CH3CH2OH* → CH2CH2OH* + H* on Ir(111) at a MeCp precoverage of 1.9 nm⁻², periodic surface cell of 1.61 square nanometres | harmonic transition-state theory on RPBE//rev-vdW-DF2 | log10(k_rev/s⁻¹) at 300 °C, per site at unit coverages 5.0
formation of SiH3* and SiH2* from SiH3SiH2* on the Si-terminated (110) face of Mo3Si precoated with silicon at 14.8 at./nm², periodic surface cell of 1.35 square nanometres | harmonic transition-state theory on optB88-vdW//rev-vdW-DF2 (remark: the same calculation in rev-vdW-DF2 missed its lab check on clean surfaces' barriers; the surface itself rearranges; an adsorbed state may be short-lived; the layer has a lower arrangement that the search missed) | log10(k_rev/s⁻¹) at 300 °C, per site at unit coverages -3.5